Simulation summary

formula	space group	system	theory	remark	result
SrMg<sub>8</sub>Zn<sub>4</sub>	C2/m	neutral zinc on the magnesium site (12-fold site), 26-atom supercell	r²SCAN	-	mean outward shift of the defect site's first shell of neighbours -0.056 Å; largest shift of a host atom 0.099 Å
Ra<sub>2</sub>ScPtO<sub>6</sub>	Fm-3m	iridium at the platinum position, 1 out of 4	GGA-PBEsol	doubtful: the cells may be in different spin or electronic states, so their differences needn't come from the stated change	density of states within about 0.4 eV of the Fermi level 0.461 states/eV per atom